GGA-PBEsol run on Cs₂KI₃, (11-20) slab, approx. thickness: 10 Å, orientation: {110} (parent cubic basis) finished: IP = 5.27 eV
HSE run on Cr₂Co (I4/mmm), neutral Cr-site vacancy, 27-atom simulation cell, Co-rich chemical potentials (remark: doubtful: it includes the strain energy of another functional's geometry) finished: energy of formation = 3.68 eV